Simulation summary

When Mg_Ga with added H near the a-HfO$_{2}$/a-InGa$_{3}$Zn$_{2}$O$_{8}$ interface (distance from interface 1 into the amorphous InGa$_{3}$Zn$_{2}$O$_{8}$: 2.9 Å) is calculated with r²SCAN (remark: one site in one model; not checked against measurements), the E$_{b}$(H) at constant q = 0 (vs. free H atom, E$_{b}$ > 0 means bound) is 4.65 eV, the energy released on binding a free H atom, with the Fermi level at the valence-band maximum of amorphous InGa$_{3}$Zn$_{2}$O$_{8}$ is 4.94 eV, the E$_{bind}$ of H (isolated-atom reference, positive = stable against loss of the atom), E$_{F}$ at mid-gap of amorphous InGa$_{3}$Zn$_{2}$O$_{8}$ is 4.54 eV and the binding energy E$_{b}$ referenced to an isolated H atom, positive for a bound state, for the Fermi level at the conduction band minimum of amorphous InGa$_{3}$Zn$_{2}$O$_{8}$ is 3.68 eV.
When In-deficient site (V_In) with added H close to the a-HfO$_{2}$/a-In$_{2}$O$_{3}$ interface (distance from interface 1 into the amorphous In$_{2}$O$_{3}$: 3.0 Å) is calculated with r²SCAN (remark: one site in one model; includes a wider rearrangement of the stack; a broken-symmetry spin state; its depth differs with its charge; not checked against measurements), the E$_{b}$(H) at constant q = +3 (vs. free H atom, E$_{b}$ > 0 means bound) is 4.82 eV and the E$_{b}$(H) at constant q = +2 (vs. free H atom, E$_{b}$ > 0 means bound) is 4.54 eV.